Computed values

With r2SCAN on HSE06 geometries, we obtain for a P substitutional on Si adjacent to the O interstitial in beta-silicon nitride (Q = 0, S = 1/2, point group ~Cs) a combined contribution of all nitrogen atoms to the net spin magnetisation of 0.99 electrons, a combined contribution of all oxygen atoms to the net spin magnetisation of 0.00 electrons, a combined contribution of all phosphorus atoms to the net spin magnetisation of 0.00 electrons and a combined contribution of all silicon atoms to the net spin magnetisation of 0.01 electrons.